crystal; symmetry; system; functional; remark; result
monoclinic HgSnSTe; C2/m, monoclinic; on the lattice of PbSnSTe; r2SCAN; without LO-TO splitting; highest optical phonon frequency at Γ 179 cm-1
Cu3Ti; Fm-3m; -; N12-SX; -; "average DOS within approximately ±0.2 eV of the Fermi level 0.555 states/eV per atom; Fermi velocity averaged over the Fermi surface 4.456 10⁵ m/s"